First-principles data

* SrWO4 (Cmc21), (010) surface, 14.5 Å film: DFT (PBEsol) average nearest-neighbor distance 1.967 Å, distance between the top and bottom atomic planes of the slab 12.76 Å, minimum nearest-neighbour distance 1.780 Å
* NaTaN2 (No. 122): PET-OMAD-S (machine-learned potential) second-order elastic constant C44 44.23 GPa, Poisson's ratio (Hill) 0.280, aggregate compressional wave velocity V_P 4.296 km s⁻¹, shear sound speed (polycrystalline) 2.374 km s⁻¹, Debye temperature from elastic constants 315.3 K
* TaNbMo2C2 (No. 156): HSE06 hybrid DFT average DOS within approximately ±0.4 eV of the Fermi level 0.299 states/eV per atom
* rhombohedral dysprosium oxyfluoride: PET-OMat-S (machine-learned potential) mean atomic volume 13 Å3/atom
* Ca3Pt6B2Si (No. 12), neutral B self-interstitial, 36 atoms/cell: r2SCAN+SOC average DOS within approximately ±0.4 eV of the Fermi level 0.314 states/eV per atom
* SrRuCoO6 (No. 149), neutral Sr self-interstitial, 27 atoms/cell: HSE06 hybrid DFT (remark: doubtful) calculated largest spacing between adjacent energy levels near the Fermi level 1.784 eV, calculated energy separation between the highest filled and lowest empty states 1.784 eV, total magnetization of the cell 3 μB, largest local magnetic moment (spin contribution) 2.049 μB
* Ga5Al3Sb8 (No. 38): r2SCAN meta-GGA calculated largest spacing between adjacent energy levels near the Fermi level 0.888 eV, calculated energy separation between the highest filled and lowest empty states 0.888 eV
* Sc4AsSe4 (No. 87): DFT (PBEsol) mean atomic volume 21 Å3/atom
* BaIn3Bi, (100)-oriented film, ca. 7 Å thick, outermost indium exchanged for gallium: PBEsol+D3(BJ) vacuum work function 3.2 eV
* In3Ga2PSb4 (No. 160): mBEEF average DOS within approximately ±0.2 eV of the Fermi level 0.071 states/eV per atom
* (110) AgInHfS3 surface (No. 63), 7.0 Å slab: r2SCAN meta-GGA average nearest-neighbor distance 2.477 Å, distance between the top and bottom atomic planes of the slab 6.206 Å, minimum nearest-neighbour distance 2.358 Å
* In7AlN8 (No. 156), neutral O interstitial defect, 48 atoms/cell: HSE06 hybrid DFT calculated largest spacing between adjacent energy levels near the Fermi level 1.014 eV, calculated energy separation between the highest filled and lowest empty states 1.014 eV